Computed values

crystal, system, theory, initial length of the F–Si bond to the surface [Å], q_Bader of the kicked F (before the kick) [e]
"Si(100)-(2×1), with one H on each dimer atom, then modified (H replaced by F: 3.4 per nm²)", "recoil ejection of F from the surface, kick along the outward normal to the F atom, which has 1 F-Si bond to the surface and is outermost, 1.18 nm² cell at 0 K", r²SCAN, 1.62, -0.86